LiAgGa2Se3Te (P1) / PET-MAD-S 1.6 (machine-learned potential) / volume 26 Å³/atom
In2Sb2S3Se3 (No. 160), cell parameters taken from Bi2Sb2S3Se3 / LDA / computed band gap 0.7 eV